PET-OMat-S (machine-learned potential) run on In₄GaAlSb₆ [#6] finished: ΔEf = -0.1 eV/atom
GW (G0W0 from PBE) run on AlSb (aluminum antimonide), -0.5% uniaxial strain along [111] (remark: doubtful: the k-points may have missed a band edge, or a crossing of bands) finished: computed energy band gap = 1.7 eV [expt.: unstrained AlSb (sphalerite, F-43m): band gap 1.58 eV (300 K, indirect)]
GFN1-xTB (tight binding) run on SiGe [P3m1] finished: V/N = 23 A^3/atom
DFT (PBEsol) run on TaAs (tantalum arsenide) [#216] finished: ρ = 8.982 g/cm^3, avg. NN distance rNN = 2.486 Å, lattice constant a = 5.741 Å, minimum Ta–neighbor distance d_min = 2.486 Å
hybrid DFT (HSE06) run on BaLaScO4 [I4mm] finished: computed Eg^dir = 4.598 eV
DFT (r2SCAN) run on KLaTi2O6 [Amm2], +1% biaxial strain in the (001) plane finished: V/N = 12 A^3/atom
rVV10 run on WMoTe4 [P21/m], +1.2% biaxial strain in the (001) plane finished: V/N = 27 A^3/atom
DFT (PBE) run on V2IrNiSi2 [R3m] finished: DOS within ~0.2 eV of EF = 0.765 states/eV per atom, spin polarization near EF = 87.57 %, maximum atom-resolved spin moment = 0.924 Bohr magnetons
DFT (PBE) run on Sn4Ge3C [P-43m] finished: V/N = 26 A^3/atom
DFT (r2SCAN) run on AlCo₆P₄ [#187] finished: ΔEf = -0.5 eV/atom
DFT (r2SCAN) run on corundum-type Mg₄Ta₂O₉ finished: computed Eg^dir = 4.811 eV
SevenNet-l3i5 (machine-learned potential) run on ZnGe₂O₅ [#63] finished: ΔEf = -1.5 eV/atom
DFT (PBEsol) run on ScNbCo₂Sb₂ [#160] finished: V/N = 18 A^3/atom
r²SCAN+rVV10 run on WMo₃Se₂Te₆ [#156], -1.2% biaxial strain in the (0001) plane finished: computed energy band gap = 0.5 eV
DFT (r2SCAN) run on PdMoSe₄ [#10] finished: DOS within ~0.2 eV of EF = 0.610 states/eV per atom
hybrid DFT (HSE06) run on BaPbTi₂O₆ [#25], +2% uniaxial strain along [001] finished: computed Eg^dir = 3.597 eV